DFT results

Mg2Rh2Zn in P4/mbm, #127 by r²SCAN+SOC -> density of states within about 0.4 eV of the Fermi energy 0.519 states/eV per atom